Simulation summary

compound, symmetry, case, method, result, experimental value
RuO2, P42/mnm, "(100) surface, 4.5 Å film", DFT (r2SCAN), WF 5.53 eV, RuO2 (P42/mnm): work function 5.1 eV
Mo₃V, -, "thin film exposing the (010) face, thickness ≈ 9 Å, indexed as {110} in the underlying cubic cell, Ta substituted for the outermost V", optB88-vdW, D(E) averaged from about 0.2 eV below to about 0.2 eV above EF 0.718 states/eV per atom, -
AlRh₂Ta (100), "I4/mmm, tetragonal", d_slab = 4.0 Å, DFT-PBEsol, D(E) averaged from about 0.2 eV below to about 0.2 eV above EF 1.180 states/eV per atom, -
GaCl (gallium(I) chloride), "C2/m, monoclinic", "2D sheet, 2L", r²SCAN+D3(BJ), electron affinity 3.87 eV, -